First-principles data

Crystal & Space group & Theory & Result \\
\hline
KNaCdTe2 (potassium sodium cadmium telluride) & P2/m, #10 & r²SCAN & density 4.10 g/cc; signed distance to the hull of all other phases (positive above) -12 meV per atom; cohesive energy per atom 2.50 eV atom⁻¹ \\
Rb3RuO4 (rubidium ruthenium oxide) & I-42m, #121 & r²SCAN & density 4.09 g/cc; signed distance to the hull of all other phases (positive above) 56 meV per atom; cohesive energy per atom 3.87 eV atom⁻¹ \\
MnZrBr6 & R-3 & r2SCAN+U+rVV10 & density 4.58 g/cc; signed distance to the hull of all other phases (positive above) 43 meV per atom \\
PbFeO(BO3) & Pnma & r²SCAN & density 6.34 g/cc; signed distance to the hull of all other phases (positive above) 10 meV per atom; cohesive energy per atom 5.49 eV atom⁻¹ \\
YRu2O6 (yttrium ruthenium oxide) & P-31m, #162 & r²SCAN & density 5.78 g/cc; signed distance to the hull of all other phases (positive above) 41 meV per atom; cohesive energy per atom 5.64 eV atom⁻¹ \\
TlSrPbTaO6 & P21, #4 & r²SCAN & density 9.13 g/cc; signed distance to the hull of all other phases (positive above) 48 meV per atom; cohesive energy per atom 5.40 eV atom⁻¹ \\
CsCuF4 (cesium copper fluoride) & P4/mmm, #123 & r²SCAN & density 4.79 g/cc; signed distance to the hull of all other phases (positive above) -20 meV per atom; cohesive energy per atom 3.55 eV atom⁻¹ \\
Mn4OF6 & P42/nmc & r²SCAN & density 4.44 g/cc; signed distance to the hull of all other phases (positive above) 11 meV per atom; cohesive energy per atom 4.61 eV atom⁻¹ \\